- W2IrNi [Pmm2], -1.5% uniaxial strain along [100]: r²SCAN+SOC cell volume per atom 14.0 Å^3/atom
- rhombohedral InTi$_2$C [R3m]: LDA cell volume per atom 14.4 Å^3/atom
- scheelite LuNbO$_4$ [I4$_1$/a], +1% biaxial strain in the (001) plane: PBEsol cell volume per atom 11.9 Å^3/atom
- CoNi2IrAl4 [Pmmm]: HSE06 cell volume per atom 12.1 Å^3/atom